DFT results

monoclinic PbHfWO6 (space group Pc) | DFT-HSE06 | magnetic moment per atom 0.00 μB per atom
tetragonal CsHg2GaS4 (space group I-42m) | r²SCAN+rVV10 | magnetic moment per atom 0.00 μB per atom
orthorhombic-I ZrO2 (space group Pbca) | r²SCAN+rVV10 | magnetic moment per atom 0.00 μB per atom
triclinic Sr4Mn2Mo2O11 (space group P1) | r²SCAN+U | magnetic moment per atom 0.00 μB per atom
monoclinic LaLu2O3F3 (space group Cm) | DFT-HSE06 | magnetic moment per atom 0.00 μB per atom
tetragonal NaAu4In4 (space group I4/m) | DFT-r2SCAN | magnetic moment per atom 0.00 μB per atom
rhombohedral LaAu5Sb2 (space group R3) | DFT-r2SCAN | magnetic moment per atom 0.00 μB per atom
rhombohedral NaMnCrBr6 (space group R3) | r²SCAN+U | magnetic moment per atom 0.89 μB per atom
cubic sodium auride (space group Fm-3m) | DFT-PBE | magnetic moment per atom 0.00 μB per atom
tetragonal TlAg2AsSe4 (space group I-42m) | r²SCAN+rVV10 | magnetic moment per atom 0.00 μB per atom
tetragonal CsIn5Te8 (space group I-4m2) | DFT-r2SCAN | magnetic moment per atom 0.00 μB per atom
tetragonal KIn4 (space group I4/mmm) | DFT-r2SCAN | magnetic moment per atom 0.00 μB per atom
Ni11P2 (space group C2/m) | DFT-PBE | magnetic moment per atom 0.05 μB per atom
orthorhombic K2ZnS2 (space group Ibam) | DFT-r2SCAN | magnetic moment per atom 0.00 μB per atom
CsDyZnSe3 (space group Cmcm) | r²SCAN+rVV10 (remark: 4f moments left out) | magnetic moment per atom 0.00 μB per atom
tetragonal ScV2Al4 (space group I4/mmm) | DFT-r2SCAN | magnetic moment per atom 0.00 μB per atom